DFT results

When sodium silver aluminum arsenide (Na₂AgAlAs₂) (space group Ibam) is calculated with r2SCAN+SOC, the VB spin splitting is 0.00 meV, the spin-splitting coefficient αVB is 0.00 eV Å, the spin-splitting energy ΔE (CB) is 0.00 meV and the conduction-band spin-splitting coefficient α is 0.00 eV Å.
When La₃MgZn₈ intermetallic (space group R3m) is calculated with r2SCAN, the magnesium electric field gradient (Vzz) is -0.16 ×10²¹ V/m², the asymmetry parameter of the electric field gradient at Mg is 0.00, the unsigned quadrupole coupling constant (QCC) of Mg is 0.770 MHz and the highest ν_NQR(Mg) is 0.231 MHz.
We ran r2SCAN on magnesium rhodium platinum boride (Mg₂Rh₄Pt₂B) (space group I4/mmm) (remark: metallic, and in good metals electrons carry most of the heat) and found that its Pugh's ratio B/G is 2.38, its vl is 5.28 km/s, its transverse speed of sound is 2.74 km/s, its average speed of sound is 3.06 km/s, its θ_Debye is 379 K and its glass limit of κ_lat is 1.0 W/(m K).
When C₈H₁₀Li₄O₁₃ (space group C222₁) is calculated with r2SCAN+rVV10, the me* is 4.00 m₀.